First-principles data

## tetragonal BeZn₄Se₅ (beryllium zinc selenide) [I4̄, #82]
MGGAC results
electron effective mass m*: 0.20 m_e